the reaction CH3OH* → CH2OH* + H* on Ru(10-15) precovered with 8.9 O per nm², 1.35 nm² cell / rev-vdW-DF2 (remark: the layer rearranges into a higher form than its reference, and a lower one may exist; the search may have missed a lower arrangement of the layer) / C-H bond length in the transition state (breaking bond): 1.54 Å / abs(ν_imag) at the TS, rigid slab: 839 1/cm / net Bader charge of the adsorbate at the transition state: 0.08 e / ZPE correction to Ea,fwd: -0.16 eV
adsorbate-free AlN(101̄0), etch step CF3I(g) → CF2 (on 1 Al) + F (on 1 Al) + I (on 1 Al), where the CF2 is held only through its F, with no bond from its C to the surface (CF3I breaking its C-I bond), cell area 0.93 nm² / r2SCAN+rVV10 / scissile I–C bond length in the transition structure: 2.36 Å